With r2SCAN+rVV10, we obtain for SiHMe3 adsorbed on bare amorphous InGaZnO4 (coverage 0.86 per nm², intact) (remark: one small patch, and a learned potential made the glass; at best metastable, as a reacted form is lower in r2SCAN+rVV10) a shortest H-Zn bond length between adsorbate and surface of 1.74 Å, a maximum change in Si–H bond length upon adsorption of 0.067 Å and a maximum change in Si–C bond length upon adsorption of -0.015 Å.